Calculated properties

| Compound | System | Theory | Calculated band gap (at the transition state) [eV] |
|---|---|---|---|
| Y-substituted wurtzite AlN (16.7% cation-site substitution) | (0001) film at +3% biaxial strain, one quasi-random Al40Y8N48 cell, uniform polarization reversal through the layered hexagonal structure | HSE06 on r²SCAN+rVV10 geometries | 3.18 |